- Ir deposited on Ir(111) by thermal ALD with the (MeCp)Ir(COD) → HI → H2 pulsing sequence, doses: 10 Pa for 2 s then 100 Pa for 10 s then 100 Pa for 10 s, with 5 s purges, cod: 1,5-cyclooctadiene: a mean-field microkinetic model on rev-vdW-DF2 (worse than guessing on published processes) (remark: this model missed its lab check; the model has no sink for the precursor's carbon, so any that stays limits growth; by-products leave only because the model's crowding weakens their binding; self-limited growth, with solid C favoured) net GPC (Ir, 400 °C) 0.50 atoms/nm²